## ordered Sn$_{0.5}$Si$_{0.5}$O$_{2}$ in #20
DFT-PBEsol results
lowest optical phonon frequency at Γ (imaginary shown as negative): 59.38 cm^-1
direction-averaged optical dielectric constant: 2.820
n$_{∞}$ (orientational average): 1.679

## magnesium metaphosphate in #12
hybrid DFT (HSE06) results
lowest optical phonon frequency at Γ (imaginary shown as negative): -312.5 cm^-1

## Cu1 Sb1 Sn1 in #216
DFT (LDA) results
lowest optical phonon frequency at Γ (imaginary shown as negative): 96.44 cm^-1

## SrPbF6 in R-3m
DFT-PBEsol results
lowest optical phonon frequency at Γ (imaginary shown as negative): -62.56 cm^-1

## FeNi2Ag in R-3m
PET-OMat-S (machine-learned potential) results
lowest optical phonon frequency at Γ (imaginary shown as negative): 68.72 cm^-1

## plumbic chloride in #15, at 1.5 GPa
r²SCAN+D3(BJ) results
lowest optical phonon frequency at Γ (imaginary shown as negative): 35.06 cm^-1

## Al2 As2 In1 P1 in #156
DFT-PBEsol results
lowest optical phonon frequency at Γ (imaginary shown as negative): 49.43 cm^-1

## N1 Ti1 V2 in #129
SevenNet-l3i5 (machine-learned potential) results
lowest optical phonon frequency at Γ (imaginary shown as negative): 54.84 cm^-1

## Al2 Cu1 Li1 S4 in #82, on the lattice of LiCuAl2Se4
DFT-PBEsol results
lowest optical phonon frequency at Γ (imaginary shown as negative): 72.52 cm^-1
direction-averaged optical dielectric constant: 5.461
n$_{∞}$ (orientational average): 2.337
optical birefringence (extraordinary minus ordinary): -0.016

## ordered Sn$_{0.5}$Ge$_{1.5}$O$_{3}$ in #146, at 1 GPa
rVV10 results
lowest optical phonon frequency at Γ (imaginary shown as negative): 123.3 cm^-1

## TaZnGaAl in I-4m2
HISS results
lowest optical phonon frequency at Γ (imaginary shown as negative): 119.3 cm^-1

## InGa3Al2P6 in P3m1
GFN1-xTB (tight binding) results
lowest optical phonon frequency at Γ (imaginary shown as negative): 39.50 cm^-1

## 27R-carborundum, +1.5% uniaxial strain along [1-100]
DFT (r2SCAN) results
lowest optical phonon frequency at Γ (imaginary shown as negative): 102.5 cm^-1

## Al1 Ge1 Ta4 in #97
hybrid DFT (HSE06) results
lowest optical phonon frequency at Γ (imaginary shown as negative): 99.30 cm^-1

## Ge1 Ni2 Zn2 in #164
hybrid DFT (HSE06) results
lowest optical phonon frequency at Γ (imaginary shown as negative): 124.7 cm^-1

## O4 Pt1 Ru1 in #65, +2.4% biaxial strain in the (001) plane
DFT (r2SCAN) results
lowest optical phonon frequency at Γ (imaginary shown as negative): 135.2 cm^-1